DFT results

* Ca3Pd2Au, (110) film, about 7 Å thick: DFT-PBEsol E_vac − EF 3.20 eV
* AgAu2Ga2Sc (11-20) (P-3m1, trigonal), slab thickness = 4.4 Å: DFT-PBEsol E_vac − EF 4.49 eV
* CaNiO3 (100) (I4/mcm, tetragonal), slab thickness = 7.6 Å: vdW-DF2 (remark: doubtful) E_vac − EF 6.17 eV
* Al2Nb2Ti3 (0001) (R-3m, rhombohedral), slab thickness = 20.0 Å: DFT-HSE06 E_vac − EF 3.06 eV
* Cu3Ni4Ti (100) (I4/mmm, tetragonal), slab thickness = 5.5 Å: DFT-r2SCAN E_vac − EF 4.64 eV
* AlGaHf (100) (P4/nmm, tetragonal), slab thickness = 7.7 Å: DFT (LDA) E_vac − EF 4.40 eV
* Cu13Ni2 (001) (P-1, triclinic), slab thickness = 13.9 Å: DFT-HSE06 E_vac − EF 4.35 eV
* AuZr8 (001) (I4/mmm, tetragonal), slab thickness = 8.4 Å: DFT-HSE06 E_vac − EF 3.54 eV
* HfSe2TaTe2 (Cm, monoclinic), sheet, layer count 3: HSE06+D3(BJ) (remark: doubtful) E_vac − EF 4.51 eV
* Bi2PtSe (11-20) (R-3m, rhombohedral), slab thickness = 5.9 Å: r2SCAN+SOC E_vac − EF 4.62 eV
* Ag3Pt (11-20) (R-3m, rhombohedral), slab thickness = 4.2 Å: DFT-PBEsol E_vac − EF 4.55 eV
* Ni8PtV2 (001) (C2/m, monoclinic), slab thickness = 10.8 Å: DFT-r2SCAN E_vac − EF 4.41 eV
* HfPdGa2 (Pnma), (100) surface, 16.3 Å film: DFT-PBEsol E_vac − EF 4.35 eV
* PuRu (Pm-3m), (110) surface, 4.7 Å film: DFT (LDA) (remark: doubtful) E_vac − EF 3.63 eV
* Co5Mn6Ni (001) (Immm, orthorhombic), slab thickness = 12.0 Å: DFT-r2SCAN E_vac − EF 4.34 eV
* NbTaW2 (110) (P4/mmm, tetragonal), slab thickness = 9.1 Å: DFT-PBEsol E_vac − EF 4.76 eV
* Ag3Pt2 (101) (I4/mmm, tetragonal), slab thickness = 8.3 Å: DFT-HSE06 E_vac − EF 4.63 eV
* Fe10Si, (100) film, thickness of about 10 Å, with substitution of the outermost Fe by Ni: DFT-PBEsol E_vac − EF 4.53 eV
* AsLaRh2Sb (100) (P4/nmm, tetragonal), slab thickness = 6.6 Å: vdW-DF-C09 E_vac − EF 3.82 eV
* In4IrRh2 (10-11) (R-3m, rhombohedral), slab thickness = 3.8 Å: DFT-r2SCAN E_vac − EF 3.80 eV
* L12 MnPd3 (Pm-3m), (111) surface, 8.9 Å film: DFT-r2SCAN E_vac − EF 4.71 eV
* Ga2Ni8Sb (001) (C2/m, monoclinic), slab thickness = 5.5 Å: DFT-PBEsol E_vac − EF 4.70 eV
* Al2LaRh, (001) film, thickness: approx. 11 Å, indexing: ordered cell, substitution: In for outermost Al: DFT-HSE06 E_vac − EF 3.87 eV
* Al2CaGa, (001) film, thickness: approx. 11 Å, indexing: ordered cell, substitution: In for outermost Al: DFT-PBEsol E_vac − EF 4.12 eV